Simulation summary

| crystal | symmetry | case | functional | remark | substitution energy [eV] |
|---|---|---|---|---|---|
| PbSe<sub>2</sub> | I4/mcm, No. 140 | arsenic incorporated on the selenium sublattice, substitution level 1/16 | vdW-DF3-opt2 | doubtful | 0.71 |
| Ta<sub>2</sub>CN | P-3m1, No. 164 | fluorine incorporated on the nitrogen sublattice, substitution level 1/8 | DFT-r2SCAN | - | 0.30 |